## SrPt2CuGa in I-4m2, Ag_Cu, 1 in 5
BEEF-vdW results
DOS near E_F (about ±0.4 eV): 0.412 states/eV per atom

## Ba3SbO6 in R-3
r²SCAN+SOC results
DOS near E_F (about ±0.4 eV): 0.803 states/eV per atom